We ran r²SCAN+D3(BJ) on HfPtS2Se2 (space group P3m1, No. 156) and found that its volume is 21.9 Å³ per atom.